First-principles data

one tungsten adatom on a 1×1 commensurate iridium overlayer two atomic layers thick on Ru(0001) by r2SCAN+rVV10 (remark: the program warned about an electronic state; the added element's arrangement is assumed) → distance to the nearest Ir atom (at the easiest hop's saddle) 2.28 Å, height above the clean surface's outermost atom (at the easiest hop's saddle) 1.72 Å, Bader charge (at the easiest hop's saddle) 0.87 e, magnitude of its Hirshfeld spin moment (at the easiest hop's saddle) 0.00 μB
isolated Cl adatom on Ir(110) by DFT-PBEsol → distance to the nearest Ir atom (at its lowest site) 2.35 Å, height above the clean surface's outermost atom (at its lowest site) 1.96 Å, Bader charge (at its lowest site) -0.34 e, magnitude of its Hirshfeld spin moment (at its lowest site) 0.00 μB
single Co adatom on Cu(100) with Ir in a quarter of its top layer by r2SCAN+rVV10 (remark: the added element's arrangement is assumed) → distance to the nearest Ir atom (at the easiest hop's saddle) 2.33 Å, height above the clean surface's outermost atom (at the easiest hop's saddle) 1.92 Å, Bader charge (at the easiest hop's saddle) 0.30 e, magnitude of its Hirshfeld spin moment (at the easiest hop's saddle) 2.26 μB